DFT results

fluorine-passivated Si(100)-2×1 surface with one fluorine atom on each dimer atom, etch step (*Si)2SnF2 + F2(g) → (*Si)SnF3 + *SiF (F2 breaking the Sn-Si back bond; once the site has reacted with 1 F2; Sn in place of the reacting Si atom), lateral cell size: 1.18 nm²
functional: r²SCAN+rVV10
outward surface dipole change per cell from before to after the step, with any gas-phase product removed: -0.07 e Å

bare α-quartz SiO2(0001), closed by siloxane bridges, etch step (*O)4Si + H2O(g) → (*O)3Si(OH) + *OH (H2O breaking the Si-O back bond), 1.44 nm² cell
functional: r²SCAN+rVV10
change in the slab's outward dipole per simulation cell from the unreacted surface to the products before desorption: -0.03 e Å

Ge(111), with one H on each top Ge atom, etch step (*Ge)3GeH + HF(g) → (*Ge)3GeF + H2(g) (HF replacing H), 1.25 nm² cell
functional: r²SCAN+rVV10
dipole change Δμ per cell along the outward surface normal (TS minus starting surface): -0.15 e Å
net charge on the reacting Ge atom at the transition state from Hirshfeld population analysis: 0.17 e
net charge on the reacting F atom at the transition state from Hirshfeld population analysis: -0.25 e
outward surface dipole change per cell from before to after the step, with any gas-phase product removed: -0.21 e Å

fluorine-passivated Si0.5Ge0.5(100)-2×1 surface with a single F bonded to every dimer atom, etch step H(g) → H (on the site's neighbour Si), with the surface's Ge-Si parted (the first reaction of H• near the Si-Si back bond of (*GeF)(*Si)2SiF), at a site with one Si that starts bonded to Si at 2.35, Ge at 2.40, Ge at 2.40 and Ge at 2.40 Å, 1.22 nm² cell
functional: r²SCAN+rVV10
remark: one random arrangement of the alloy
change in the slab's outward dipole per simulation cell from the unreacted surface to the products before desorption: -0.05 e Å

Si3N4 (amorphous, surface F: 4.3 nm⁻², surface NH: 4.3 nm⁻²), etch step (*N)3SiF + HCl(g) → (*N)2SiClF + *NH (HCl breaking the Si-N back bond), Si center, neighbors before reaction F (1.58 Å), N (1.73 Å), N (1.77 Å) and N (1.80 Å), scission of the 1.77 Å bond, 1.16 nm² cell
functional: r²SCAN+rVV10
remark: one patch of a glass that a learned potential made; one site of one small amorphous model; the saddle covers only a later part of the step; the surface is metastable, as it has a lower form
dipole change Δμ per cell along the outward surface normal (TS minus starting surface): -0.49 e Å
net charge on the reacting N atom at the transition state from Hirshfeld population analysis: -0.23 e
net charge on the reacting Si atom at the transition state from Hirshfeld population analysis: 0.52 e
net charge on the reacting Cl atom at the transition state from Hirshfeld population analysis: -0.35 e
net charge on the reacting H atom at the transition state from Hirshfeld population analysis: 0.09 e